Computed values

Crystal; Space group; Case; Theory; Result
Sc2Ni2Si; Immm; Ga substituting for Si, 25% Ga; PBEsol; D(E) averaged from about 0.4 eV below to about 0.4 eV above E_F 0.750 states/eV per atom
dimanganese boride; I4/mcm; P_B, sublattice concentration 1/8; LDA; D(E) averaged from about 0.4 eV below to about 0.4 eV above E_F 1.051 states/eV per atom
ZrTa3Ir4Si4; Pm; Mo_Ta (next to 6 Ir, 5 Si and 4 Ta), sublattice concentration 1/6; r2SCAN; D(E) averaged from about 0.4 eV below to about 0.4 eV above E_F 0.358 states/eV per atom
RbMnSe2; I-4m2; -; optPBE-vdW; "D(E) averaged from about 0.4 eV below to about 0.4 eV above E_F 0.474 states/eV per atom; spin polarization around the Fermi energy 91.70 %; maximum site-projected spin moment 3.653 μ_B"
SrCa7; Fm-3m; -; WC; D(E) averaged from about 0.4 eV below to about 0.4 eV above E_F 1.241 states/eV per atom
La2IrAu3Al4; P-4m2; Ir_La^{0}, 30-atom host supercell; PBEsol; D(E) averaged from about 0.4 eV below to about 0.4 eV above E_F 0.550 states/eV per atom
IrSn; P-3m1; Ta_Sn, sublattice concentration 1/18; HSE06; D(E) averaged from about 0.4 eV below to about 0.4 eV above E_F 0.283 states/eV per atom
Pt11Al5; P2/m; V_Al^{0} (next to 2 Al and 10 Pt), 32-atom host supercell; mBEEF; D(E) averaged from about 0.4 eV below to about 0.4 eV above E_F 0.439 states/eV per atom